compound & symmetry & case & functional & result \\
\hline
ordered HfSe$_{2}$I$_{1.5}$Br$_{0.5}$ & P1, No. 1 & - & MACE-MPA-0+D3(BJ) (machine-learned potential) & volume 29.9 Å³/atom \\
Li$_{2}$HfCl$_{6}$ (lithium hexachlorohafnate) & R-3, No. 148 & -1% uniaxial strain along [11-20] & HSE06+D3 & lattice constant a 6.310 Å; lattice constant c 17.98 Å; density 3.276 g/cm³; mean distance to the nearest neighbour 2.462 Å; shortest distance from Cl to its first shell of neighbours 2.439 Å; longest distance from Cl to its first shell of neighbours 2.560 Å \\